Computed values

r2SCAN-D4//ωB97X-D3(BJ) run on gas-phase dissociative electron attachment e⁻ + SbH2(SMe) → SbH2 + SMe⁻ (remark: not checked against measurements) finished: thermochemical reaction threshold ΔE(0 K) = 0.57 eV
PBE0-D3(BJ)/SMD//B3LYP-D4 with no outer waters run on aqueous conversion of [Hf(C3H6NO2)(OH)3(H2O)] (distorted octahedral, singlet, ligand bound by 1 amine N and 1 carboxyl O) to [Hf(C3H6NO2)(OH)3(H2O)2] (capped trigonal prismatic, singlet, ligand bound by 1 amine N and 1 carboxyl O), balanced by liquid water; ligand, in any protonation state: L-alaninate (remark: not checked against measurements) finished: ΔG° at 25 °C = 34.2 kJ/mol
DFT (r2SCAN) run on InP (indium(III) phosphide), hydrogen interstitial defect, charge +1, C3v symmetry, atom: the defect's H, with 1 P and 1 In as neighbours (remark: further local modes may be missing) finished: P–H–In bond angle = 180 deg
DD-RSH-CAM run on sinoite (disilicon dinitride oxide), antimony incorporated on the silicon sublattice (remark: this method missed its lab check) finished: most positive stable charge state = 1 e
r2SCAN ΔSCF run on a-InGaZnO4 at a low density of 5.24 g/cm³, In atom (with a share of the trapped electrons; neighbours O at 2.13, 2.29 and 2.50 Å; nearest metal Zn at 3.02 Å; 3.78 Å from the defect) at interstitial H (charge -1; as a hydroxyl; nearest metals Zn at 2.5 Å, In at 2.7 Å, In at 2.9 Å, Zn at 3.0 Å and In at 3.4 Å) (remark: not checked against measurements; a learned potential made the glass; the structure isn't a minimum in HSE06; it may ionize in a larger cell; metals trap two of the electrons, and in HSE06 such forms are almost never as stable as charge +1; without the cell's charged background, about 0.2 eV higher per unit of positive charge) finished: In 3d core-level shift (CLS) from the mean In binding energy in the pristine film = -1.25 eV
r2SCAN + Boltzmann transport with a constant mean free path run on tetragonal Pt5SiSb in P4/mmm, r2SCAN structure (remark: this method missed its lab check) finished: apparent carrier density 1/(e·abs(⟨RH⟩)) at 295 K = 2.64 ×10²² cm⁻³, μ_Hall/ℓ (T = 295 K, MFP ℓ in nm) = 1.44 cm² V⁻¹ s⁻¹
r2SCAN+rVV10 run on clean MgO(100) surface, etch step NF3(g) → F (on 1 Mg) + NF2 (on 3 Mg and 1 O) (NF3 breaking its N-F bond), 1.41 nm² cell (remark: not checked against measurements) finished: E_act (adsorbed reactants → TS) = 1.01 eV, transition-state energy relative to the separated reactants = 0.66 eV, reverse activation barrier = 1.53 eV, overall energy barrier (largest rise from any state to a later one) = 1.01 eV
hybrid DFT (HSE06) run on ZnO (zinc(II) oxide), chromium incorporated on the zinc sublattice, charge +2, spin 1, about C3v symmetry, nucleus: O with 4 Zn at 1.94 to 1.99 Å, 3.77 Å from the atom with the most spin, mean of 3 alike finished: isotropic part of the ¹⁷O hyperfine tensor = -0.30 MHz, ¹⁷O anisotropic HFCC A_aniso (A∥ = A_iso + 2A_aniso) = -0.18 MHz, ¹⁷O quadrupole coupling constant = 0.37 MHz, asymmetry of the EFG tensor = 0.65, net unpaired spin inside the atomic Voronoi polyhedron = 0.000 electrons
r2SCAN-D4//ωB97X-D3(BJ) run on the gas-phase ion-pair formation e⁻ + RhCp(C2H4) → Rh(C2H4)⁺ + Cp⁻ + e⁻ (remark: not checked against measurements) finished: thermochemical reaction threshold ΔE(0 K) = 8.75 eV
a collision-limit estimate on PBE0-D3(BJ) run on gas-phase reaction Cu(hfac)(N2) → Cu(hfac) + N2, hfac: hexafluoroacetylacetonato (remark: not checked against measurements) finished: log10 of an upper bound on the high-pressure rate constant in s⁻¹ at 200 °C = 7.7, log10 of an upper bound on the high-pressure rate constant in s⁻¹ at 300 °C = 9.3, log10 of an upper bound on the high-pressure rate constant in s⁻¹ at 400 °C = 10.5
HSE06 + Boltzmann transport with a constant relaxation time run on C14 ReBe2, r2SCAN structure (remark: the same calculation in r2SCAN missed its lab check on Hall coefficients for a constant mean free path) finished: ordinary Hall effect (OHE) coefficient in a weak a-axis magnetic field at 295 K (negative for electrons) = 0.172 ×10⁻¹⁰ m³/C, initial slope dρ_H/dB of the ordinary Hall resistivity at 295 K for B ∥ c (negative if electron-like) = -2.15 ×10⁻¹⁰ m³/C, directional mean of the ordinary Hall coefficient for ωcτ ≪ 1 at 295 K (RH < 0 for electrons) = -0.601 ×10⁻¹⁰ m³/C
rev-vdW-DF2 run on loss of one H atom from adsorbed CH3NCH to the Hf/N-terminated HfN(100) surface, leaving CH2NCH* and H* (remark: this method missed its lab check; the program warned about an electronic state) finished: activation energy (Ea) relative to the adsorbed reactant state = 1.24 eV